At the one-shot HSE06 on r²SCAN+rVV10 orbitals and geometries level, an unsupported (101) nanosheet comprising 8 cationic layers of orthorhombic Pca21-HfO₂ (polar axis c, 1×2 cell, with 3 × (OH⁻ added on the positive face and H⁺ added on the negative face) per 73 Å² cell) (remark: this method missed its lab check; sensitive to the arrangement of H; the k-mesh can miss a band edge) shows an IE from the bulk valence band edge (P⁺ face) of 7.37 eV and an IE from the bulk valence band edge (P⁻ face) of 6.55 eV.

At the one-shot HSE06 on r²SCAN+rVV10 orbitals and geometries level, an unsupported (001) nanosheet comprising 6 cationic layers of orthorhombic Pca21-ZrO₂ (polar axis c, at -1.5% biaxial strain, with 1 × (OH⁻ added on the positive face and H⁺ added on the negative face) per 26 Å² cell) (remark: this method missed its lab check; sensitive to the arrangement of H; the k-mesh can miss a band edge) shows an IE from the bulk valence band edge (P⁺ face) of 7.46 eV and an IE from the bulk valence band edge (P⁻ face) of 7.92 eV.

According to HSE06 on r²SCAN+rVV10 geometries, an unsupported (001) nanosheet comprising 6 cationic layers of orthorhombic Pca21-Hf₀.₅Zr₀.₅O₂ (polar axis c, Hf and Zr in alternate planes, with 2 H2O taken up on each face and 1 × (H⁺ taken off on the positive face and H⁺ added on the negative face) per 26 Å² cell) (remark: this method missed its lab check; sensitive to the arrangement of H; the k-mesh can miss a band edge) has an IE from the bulk valence band edge (P⁺ face) of 6.80 eV and an IE from the bulk valence band edge (P⁻ face) of 6.14 eV.